{"formula": "clean Si(001)-2×1 whose outermost atomic layer is Ge", "case": "reaction In (adatom) + Ge (top layer) → In (top layer) + Ge (adatom) (an adatom's exchange into the top layer), 2.36 nm² cell", "xc": "r2SCAN+rVV10", "zero-point correction to the reaction energy [eV]": -0.01}
{"formula": "clean AlN(11-20)", "case": "reaction Si (adatom) + Al (top layer) → Si (top layer) + Al (adatom) (an adatom's exchange into the top layer), 1.07 nm² cell", "xc": "r2SCAN+rVV10", "zero-point correction to the reaction energy [eV]": 0.01}
{"formula": "(100)-oriented TiN with a clean surface", "case": "etch step *Ti + *NH2 + HCl(g) → *Ti-Cl + NH3(g) (HCl turning NH2 into NH3; once the site has reacted with 2 HCl), 1.16 nm² cell", "xc": "r2SCAN+rVV10", "zero-point correction to the reaction energy (from the separated reactants to the separated products) [eV]": 0.06}
{"formula": "Si(100)-(2×1), with one H on each dimer atom", "case": "etch step (*Si)2(*SiH)SiH + H(g) → (*Si)(*SiH)SiH2 + *Si• (H• breaking the Si-Si back bond), 1.18 nm² cell", "xc": "r2SCAN+rVV10", "zero-point correction to the reaction energy (from the separated reactants to the product) [eV]": 0.19}
{"formula": "amorphous hydrogenated silicon carbonitride (a-SiCN:H) containing 21 at.% hydrogen (Si46N32C26H28 model)", "case": "reaction Si-C + NH3 → Si-NH2 + H-C of one molecule with one Si-C bond, at one 1.9 Å bond picked as typical, with the attacked Si bonded to 2 N and 2 C, and the leaving C to 2 H and 2 Si at angles of 107°, 110° and 112° to the bond", "xc": "r2SCAN+rVV10", "remark": "the glass is a bond-switching model; this glass's gap and easiest reactions may be those of defects", "zero-point correction to the reaction energy (from the free gas and the empty glass) [eV]": 0.16}
{"formula": "clean Si(001)-(2×1) apart from the reaction site", "case": "reaction SiH2* → SiH* + H* (decomposition of an adsorbed fragment; the group's H moves to a surface Si atom that is bonded to its site) bridging neighbouring atoms of two dimers in one row (Si and Ge), 2.36 nm² cell", "xc": "r2SCAN+rVV10", "remark": "a state with two lone dangling bonds may have a lower, spin-polarized form", "zero-point correction to the reaction energy [eV]": -0.04}
{"formula": "otherwise H-covered 4H-SiC(11-20)", "case": "reaction SiCl2(g) → SiCl2* (addition to dangling bonds; the Si atom bridges the two sites) at two bonded surface atoms (bare Si and bare C), 1.07 nm² cell", "xc": "r2SCAN+rVV10", "zero-point correction to the reaction energy (from the separated reactants to the product) [eV]": 0.09}
{"formula": "Ag(111) with 0.9 Br/nm² on the terrace", "case": "etch step *AgBr + *Br → AgBr2(g) (the Ag is an adatom, and takes Br from the terrace), 1.15 nm² cell", "xc": "r2SCAN+rVV10", "remark": "the open-shell product is less sure", "zero-point correction to the reaction energy (to the separated products) [eV]": -0.01}
{"formula": "(100)-oriented ZrN with a clean surface", "case": "etch step HF(g) → F (on 1 Zr) + H (on 1 N) (HF splitting its H-F bond, starting over Zr and N), 1.36 nm² cell", "xc": "r2SCAN+rVV10", "remark": "its electronic state is in doubt", "zero-point correction to the reaction energy (from the separated reactants to the product) [eV]": 0.08}
{"formula": "Si3N4 (amorphous, surface NH2: 4.3 nm⁻², surface NH: 4.3 nm⁻²)", "case": "etch step (*N)2(*NH)Si(NH2) + HF(g) + HF(g) → (*N)(*NH)SiF(NH2) + *NH + HF(g) (HF breaking the Si-N back bond (to *N), with a second HF as the proton's relay), at the Si that starts bonded to N at 1.71, N at 1.71, N at 1.81 and N at 1.85 Å, whose 1.81 Å bond breaks, 1.16 nm² cell", "xc": "r2SCAN+rVV10", "remark": "its edge-sharing tetrahedra may be unusually reactive; one patch of a glass that a learned potential made; one site of one small amorphous model; the surface is metastable, as it has a lower form", "zero-point correction to the reaction energy (from the separated reactants to the separated products) [eV]": 0.17}
{"formula": "Re(0001) with 1.0 F/nm² on the terrace", "case": "etch step *ReF2 + *F → ReF3(g) (the Re is an adatom, and takes F from the terrace), 1.05 nm² cell", "xc": "r2SCAN+rVV10", "remark": "the open-shell product is less sure", "zero-point correction to the reaction energy (to the separated products) [eV]": -0.01}
{"formula": "(111)-oriented Cu2O with a clean surface", "case": "ligand transfer O* + Hhfac → O-H* + hfac*, which hands hfac to a top Cu atom (originally bonded to 1 O), 1.24 nm² cell", "xc": "r2SCAN+rVV10", "zero-point correction to the reaction energy (from the separated reactants to the product) [eV]": -0.03}
{"formula": "silicon-rich hydrogenated amorphous silicon nitride (SiN:H) with 13% H (modelled as Si52N56H16)", "case": "reaction Si-N + NH3 → Si-NH2 + H-N of one molecule with one Si-N bond, at one 1.75 Å bond picked as typical, with the attacked Si bonded to 4 N, and the leaving N to 3 Si at angles of 118° and 127° to the bond", "xc": "r2SCAN+rVV10", "remark": "the glass is a bond-switching model; the attacked bond doesn't fully break", "zero-point correction to the reaction energy (from the free gas and the empty glass) [eV]": 0.13}
{"formula": "W(110) with 3.5 F/nm² on the terrace", "case": "etch step *WF2 + *F → WF3(g) (the W is an adatom, and takes F from the terrace), 1.13 nm² cell", "xc": "r2SCAN+rVV10", "remark": "the open-shell product is less sure", "zero-point correction to the reaction energy (to the separated products) [eV]": -0.04}
{"formula": "phosphosilicate glass (PSG) with P:Si = 1:8 (Si32P4O74 model)", "case": "reaction P-O + HCl → P-Cl + H-O of one molecule with one P-O bond, at one 1.57 Å bond picked as typical, with the attacked P bonded to 4 O, and the leaving O to 1 P and 1 Si at an angle of 122° to the bond", "xc": "r2SCAN+rVV10", "remark": "the glass is a bond-switching model; other bonds change too", "zero-point correction to the reaction energy (from the free gas and the empty glass) [eV]": 0.14}
{"formula": "Mo(110) with 3.6 Cl/nm² on the terrace", "case": "etch step *MoOCl2 + *Cl → MoOCl3(g) (the Mo is an adatom, and takes Cl from the terrace), 1.12 nm² cell", "xc": "r2SCAN+rVV10", "remark": "the open-shell product is less sure", "zero-point correction to the reaction energy (to the separated products) [eV]": -0.01}